Simulation summary

Task: estimate the r2SCAN+U result for NaSr9Fe5Mo5O30 in C2.
Answer: computed smallest direct gap 0.39 eV

Q: What does hybrid DFT (HSE06) give for Sn2In2CuAgS8 in C222_1?
A: The computed smallest direct gap is 1.93 eV and the computed band gap including spin-orbit coupling is 1.77 eV.

Q: What does hybrid DFT (HSE06) give for TaSm3O4Br6 in P6_3/m (remark: 4f levels left out)?
A: The computed smallest direct gap is 3.88 eV.

Q: What does hybrid DFT (HSE06) give for SiTe in R3m?
A: The computed smallest direct gap is 0.34 eV and the computed band gap including spin-orbit coupling is 0.11 eV.
Experimentally, SiTe (amorphous) has an optical gap of 1.24 eV (mobility edge to mobility edge transition, pump-probe reflectivity).